DFT results

With RPBE, we obtain for L12 Pd3Au ((110) plane strained biaxially by -2%) a density of states within about 0.2 eV of the Fermi level of 1.267 states/eV per atom.

Calculations on ordered In0.25Ga0.75N (Amm2) ((010) plane strained biaxially by -1%) with PBE yield a volume of 12.6 Å³/atom.